First-principles data

Task: estimate the HSE06 on r2SCAN+rVV10 geometries result for a MoS2(bottom)/WS2(middle)/MoS2(top) trilayer in AbA CaC AcA registry (stacking listed bottom to top, anions in uppercase, layers strained to a common in-plane lattice constant) (remark: not checked against measurements).
Answer: VBM at Γ relative to the vacuum level above -5.690 eV, wavefunction weight on layer 1 from the bottom at the valence band edge E_v 20 %, wavefunction weight on layer 2 from the bottom at the valence band edge E_v 65 %, wavefunction weight on layer 3 from the bottom at the valence band edge E_v 15 %, CB edge position (K point) vs. top vacuum level -4.221 eV and layer-resolved CBM weight (layer 1, numbered bottom to top) 0.00 %

Task: estimate the rev-vdW-DF2 result for a parallel bilayer of MoS2 in AbA BcB stacking (at +2% biaxial strain, sites lettered from the bottom, anions in capitals) (remark: not checked against measurements).
Answer: VBM relative to the vacuum level above -5.617 eV and E_CBM w.r.t. the vacuum above the top surface -4.794 eV

Q: What does LDA give for an antiparallel-stacked ZrSe2 bilayer in the AbC AcB configuration (stacking written from the bottom layer up, anion sites capitalized) (remark: not checked against measurements; rough, as the gap is nearly or fully closed)?
A: The VBM relative to the vacuum level above is -5.546 eV and the E_CBM w.r.t. the vacuum above the top surface is -5.420 eV.

Q: What does r2SCAN+rVV10 give for an antiparallel bilayer of HfSe2 on GaSe in AbbA CbA stacking (sites lettered from the bottom, anions in capitals, strained to a common lattice) (remark: not checked against measurements)?
A: The VBM at Γ relative to the vacuum level above is -5.923 eV, the wavefunction weight on layer 1 from the bottom at the valence band edge E_v is 0.00 %, the wavefunction weight on layer 2 from the bottom at the valence band edge E_v is 100 %, the E_C(M) − E_vac,top is -4.990 eV, the layer-resolved CBM weight (layer 1, numbered bottom to top) is 1 % and the layer-resolved CBM weight (layer 2, numbered bottom to top) is 99 %.

Task: estimate the LDA result for a parallel bilayer of boron phosphide on MoS2 in AbA Ca stacking (stacking listed bottom to top, anions in uppercase, layers strained to a common in-plane lattice constant) (remark: not checked against measurements).
Answer: VBM relative to the vacuum level above -5.294 eV and E_CBM w.r.t. the vacuum above the top surface -4.483 eV

Task: estimate the r2SCAN+rVV10 result for a 5-layer stack of BN in Ab Bc Ca Bc Cb stacking (stacking written from the bottom layer up, anion sites capitalized) (remark: not checked against measurements).
Answer: valence band edge E_v(K) relative to the vacuum above the top surface -5.974 eV, wavefunction weight on layer 1 from the bottom at the valence band edge E_v 100 %, wavefunction weight on layer 2 from the bottom at the valence band edge E_v 0.00 %, wavefunction weight on layer 3 from the bottom at the valence band edge E_v 0.00 %, wavefunction weight on layer 4 from the bottom at the valence band edge E_v 0.00 % and wavefunction weight on layer 5 from the bottom at the valence band edge E_v 0.00 %

Q: What does r2SCAN+rVV10 give for an antiparallel two-layer stack with ZrS2 below, PtSe2 above and atomic planes ordered AbC BaC from the bottom up (stacking listed bottom to top, anions in uppercase, layers strained to a common in-plane lattice constant) (remark: not checked against measurements)?
A: The E_VBM − E_vac (top-side vacuum, k at 0.10 of Γ→K) is -5.956 eV, the wavefunction weight on layer 1 from the bottom at the valence band edge E_v is 0.00 %, the wavefunction weight on layer 2 from the bottom at the valence band edge E_v is 100 %, the E_C(M) − E_vac,top is -5.371 eV, the layer-resolved CBM weight (layer 1, numbered bottom to top) is 99 % and the layer-resolved CBM weight (layer 2, numbered bottom to top) is 1 %.

Q: What does optB86b-vdW give for a 3-layer stack of H-MoTe2 in AbA BcB CaC stacking (stacking written from the bottom layer up, anion sites capitalized) (remark: not checked against measurements)?
A: The VBM relative to the vacuum level above is -5.031 eV and the E_CBM w.r.t. the vacuum above the top surface is -4.122 eV.

Task: estimate the HSE06 on r2SCAN+rVV10 geometries result for an AbA BcB CaC van der Waals homostructure of 3 WSe2 layers (stacking written from the bottom layer up, anion sites capitalized) (remark: not checked against measurements).
Answer: VBM at Γ relative to the vacuum level above -5.348 eV, wavefunction weight on layer 1 from the bottom at the valence band edge E_v 16 %, wavefunction weight on layer 2 from the bottom at the valence band edge E_v 58 %, wavefunction weight on layer 3 from the bottom at the valence band edge E_v 26 %, conduction band minimum at 0.53 of the way along Γ–K relative to the top vacuum level -3.577 eV and layer-resolved CBM weight (layer 1, numbered bottom to top) 36 %

Task: estimate the GGA-PBEsol result for ML SnTe (structure type: SnS) (under +4% biaxial strain, relaxed from a polar initial structure) (remark: not checked against measurements).
Answer: VBM relative to the vacuum level above -4.518 eV and E_CBM w.r.t. the vacuum above the top surface -3.650 eV

Task: estimate the LDA result for a 4-layer stack of MoSi2N4 in AbBcBbA BcCaCcB CaAbAaC AbBcBbA stacking (stacking written from the bottom layer up, anion sites capitalized) (remark: not checked against measurements).
Answer: VBM relative to the vacuum level above -5.136 eV and E_CBM w.r.t. the vacuum above the top surface -3.813 eV

Q: What does rev-vdW-DF2 with spin-orbit coupling give for the AbA BcB AbA BcB AbA BcB polytype of 6-layer WS2 (stacking written from the bottom layer up, anion sites capitalized) (remark: not checked against measurements)?
A: The VBM at Γ relative to the vacuum level above is -5.367 eV, the wavefunction weight on layer 1 from the bottom at the valence band edge E_v is 4 %, the wavefunction weight on layer 2 from the bottom at the valence band edge E_v is 18 %, the wavefunction weight on layer 3 from the bottom at the valence band edge E_v is 28 %, the wavefunction weight on layer 4 from the bottom at the valence band edge E_v is 31 % and the wavefunction weight on layer 5 from the bottom at the valence band edge E_v is 16 %.

Q: What does GGA-PBEsol give for ML SnSe (structure type: SnS) (under -1% biaxial strain, relaxed from a polar initial structure) (remark: not checked against measurements; it has no polar well)?
A: The VBM relative to the vacuum level above is -4.038 eV and the E_CBM w.r.t. the vacuum above the top surface is -3.453 eV.

Task: estimate the optB86b-vdW result for a 3-layer MoSe2 slab in the AbA-CaC-AcA stacking configuration (stacking written from the bottom layer up, anion sites capitalized) (remark: not checked against measurements).
Answer: VBM relative to the vacuum level above -5.227 eV and E_CBM w.r.t. the vacuum above the top surface -4.198 eV

Task: estimate the LDA result for a bilayer of GaSe-type In2SSe (Se-In-In-S from the bottom) on InSe in AbbA BccB stacking (stacking listed bottom to top, anions in uppercase, layers strained to a common in-plane lattice constant) (remark: not checked against measurements).
Answer: VBM relative to the vacuum level above -6.046 eV and E_CBM w.r.t. the vacuum above the top surface -4.943 eV

Q: What does rev-vdW-DF2 with spin-orbit coupling give for an antiparallel bilayer of PtS2 in AbC AcB stacking (under a vertical pressure of 8 GPa, sites lettered from the bottom, anions in capitals) (remark: not checked against measurements)?
A: The E_VBM − E_vac (top-side vacuum, k at 0.20 of Γ→K) is -5.632 eV, the wavefunction weight on layer 1 from the bottom at the valence band edge E_v is 57 %, the wavefunction weight on layer 2 from the bottom at the valence band edge E_v is 43 %, the conduction-band minimum E_CBM at fractional position 0.50 along Γ→M, with the vacuum level above set to zero is -4.841 eV, the layer-resolved CBM weight (layer 1, numbered bottom to top) is 36 % and the layer-resolved CBM weight (layer 2, numbered bottom to top) is 64 %.

Task: estimate the rev-vdW-DF2 with spin-orbit coupling result for 2L InSe in the parallel AbbA BccB structure (under -2% biaxial strain, stacking listed bottom to top, anions in uppercase) (remark: not checked against measurements).
Answer: E_VBM − E_vac (top-side vacuum, k at 0.19 of Γ→K) -5.914 eV, wavefunction weight on layer 1 from the bottom at the valence band edge E_v 50 %, wavefunction weight on layer 2 from the bottom at the valence band edge E_v 50 %, energy of the conduction band bottom at the zone centre with the top-side vacuum level set to zero -4.677 eV, layer-resolved CBM weight (layer 1, numbered bottom to top) 49 % and layer-resolved CBM weight (layer 2, numbered bottom to top) 51 %

Task: estimate the PBEsol with spin-orbit coupling result for single-layer In2Se3 (α-In2Se3 prototype) (biaxial strain of +1%, optimized from a polar starting geometry, lower metal four-coordinate and upper metal six-coordinate) (remark: not checked against measurements).
Answer: VBM energy at 0.35 of the Γ→M path referenced to the vacuum level above -6.369 eV and energy of the conduction band bottom at the zone centre with the top-side vacuum level set to zero -5.612 eV

Q: What does r²SCAN give for single-layer CuInP2S6 with the CuInP2S6 structure (relaxed from a polar start, dipole pointing up) (remark: not checked against measurements; another form is lower than the polar one)?
A: The VBM relative to the vacuum level above is -6.008 eV and the E_CBM w.r.t. the vacuum above the top surface is -3.954 eV.

Q: What does r2SCAN+rVV10 give for a parallel bilayer of ZrS2 on H-MoTe2 in AbA BcA stacking (sites lettered from the bottom, anions in capitals, strained to a common lattice) (remark: not checked against measurements; rough, as the gap is nearly or fully closed)?
A: The valence band edge E_v(K) relative to the vacuum above the top surface is -5.430 eV, the wavefunction weight on layer 1 from the bottom at the valence band edge E_v is 100 %, the wavefunction weight on layer 2 from the bottom at the valence band edge E_v is 0.00 %, the E_C(M) − E_vac,top is -5.408 eV, the layer-resolved CBM weight (layer 1, numbered bottom to top) is 2 % and the layer-resolved CBM weight (layer 2, numbered bottom to top) is 98 %.

Q: What does PBEsol with spin-orbit coupling give for an NbOI2-type monolayer of NbOCl2 (at -4% biaxial strain, relaxed from a polar start) (remark: not checked against measurements; it has no polar well)?
A: The valence band edge E_v(S) relative to the vacuum above the top surface is -5.884 eV and the energy of the conduction band bottom at the zone centre with the top-side vacuum level set to zero is -5.292 eV.

Q: What does r2SCAN+rVV10 give for monolayer BN on a polar monolayer of CuInP2Se6 (√7×√7 on 1×1 cells, rotated by 19°, the polar layer strained to fit, the polar layer's dipole towards BN, which lies on its side with the Cu) (remark: not checked against measurements)?
A: The valence band maximum relative to the vacuum above (at K in the supercell's folded zone) is -5.670 eV, the wavefunction weight on layer 1 from the bottom at the valence band edge E_v is 100 %, the wavefunction weight on layer 2 from the bottom at the valence band edge E_v is 0.00 %, the lowest conduction band energy (at Γ of the folded supercell zone) minus the top vacuum energy is -4.504 eV, the layer-resolved CBM weight (layer 1, numbered bottom to top) is 99 % and the layer-resolved CBM weight (layer 2, numbered bottom to top) is 1 %.

Q: What does r2SCAN+rVV10 give for the GaS(1L)/Ga2S3(1L) stack (polar Ga2S3, α-In2Se3 prototype) (1×1 GaS on the tetrahedral side of a 1×1 polar layer strained to match, P toward GaS) (remark: not checked against measurements)?
A: The VBM energy at 0.31 of the Γ→M path referenced to the vacuum level above is -5.528 eV, the wavefunction weight on layer 1 from the bottom at the valence band edge E_v is 100 %, the wavefunction weight on layer 2 from the bottom at the valence band edge E_v is 0.00 %, the E_C(M) − E_vac,top is -3.752 eV, the layer-resolved CBM weight (layer 1, numbered bottom to top) is 11 % and the layer-resolved CBM weight (layer 2, numbered bottom to top) is 89 %.

Task: estimate the r2SCAN+rVV10 result for Janus WSSe (Se-W-S from bottom to top) on monolayer MoSe2 with AbA BaB stacking (stacking listed bottom to top, anions in uppercase, layers strained to a common in-plane lattice constant) (remark: not checked against measurements).
Answer: VBM at Γ relative to the vacuum level above -5.848 eV, wavefunction weight on layer 1 from the bottom at the valence band edge E_v 16 %, wavefunction weight on layer 2 from the bottom at the valence band edge E_v 84 %, conduction band minimum at 0.55 of the way along Γ–K relative to the top vacuum level -4.566 eV, layer-resolved CBM weight (layer 1, numbered bottom to top) 83 % and layer-resolved CBM weight (layer 2, numbered bottom to top) 17 %